Calculated properties

Y₃BiO₆ (P-1, No. 2) by r2SCAN meta-GGA -> clamped-ion permittivity ε_∞ computed with the r2SCAN functional 4.15
(010) InGaO₃ surface (Pna2₁, No. 33) by r2SCAN meta-GGA -> surface energy 1.37 J m⁻²
Na₂TaW₅N₈ (Pmmn, No. 59) by r2SCAN meta-GGA -> crystallographic density D_x 12.40 g/cc, ΔE vs. competing phases -15 meV per atom, E_coh 6.22 eV atom⁻¹, D(E_F) 0.07 per eV per atom
(100) Y₄RhSe₃ surface (I-43m, No. 217) by r2SCAN meta-GGA -> surface energy 0.74 J m⁻²
BaAs (P-62m) by HSE06 hybrid DFT -> theoretical direct band gap 1.11 eV, theoretical band-gap energy (incl. SOC) 0.86 eV
ErPt6Ga3 (R-3c) by r2SCAN meta-GGA -> crystallographic density D_x 15.87 g/cc, ΔE vs. competing phases 0 meV per atom, D(E_F) 0.26 per eV per atom
CuZn₁₆Sn₈Si₈P₃₁ (P1, No. 1) by r2SCAN meta-GGA -> shear modulus μ 44 GPa, E-modulus 112 GPa
(101) SrAl₂ThO₆ surface (Cmcm, No. 63) by r2SCAN meta-GGA -> surface energy 1.45 J m⁻²
RaCd₃₀SeS₃₀ (R-3, No. 148) by r2SCANh -> volume 20.7 Å^3/atom
TlMn3Al7SnTe16 (P1) by HSE06 hybrid DFT -> crystallographic density D_x 4.82 g/cc, ΔE vs. competing phases 66 meV per atom
MoB₂O₆ (P-1, No. 2) by r2SCAN meta-GGA -> ΔE vs. competing phases 37 meV per atom
(100) Cu₂HgSiTe₂S₂ surface (C2, No. 5) by r2SCAN meta-GGA -> ionization potential 4.82 eV